Computed values

[r2SCAN on HSE06 geometries] ZnO, manganese replacing zinc, charge 0, spin 5/2, about C3v symmetry, nucleus: Zn with 4 O at 1.97 to 1.98 Å, 3.23 Å from the atom with the most spin, mean of 9 alike (remark: the isotropic part lacks core polarization): isotropic ⁶⁷Zn hyperfine coupling a = 0.96 MHz, axial ⁶⁷Zn hyperfine coupling b (A∥ = a + 2b) = 0.14 MHz
[PBEsol on HSE06 geometries] monoclinic Ga2O3, tin–zinc defect pair (Sn_Ga–Zn_Ga), charge +1, spin 1/2, on the Ga site with 4 O at a mean 1.84 Å and the Ga site with 6 O at a mean 2.00 Å, about Cs symmetry, nucleus: Zn with 4 O at 1.87 to 2.02 Å, part of the defect, 2.02 Å from the atom with the most spin (remark: the isotropic part lacks core polarization): isotropic ⁶⁷Zn hyperfine coupling a = -19.4 MHz, axial ⁶⁷Zn hyperfine coupling b (A∥ = a + 2b) = 4.74 MHz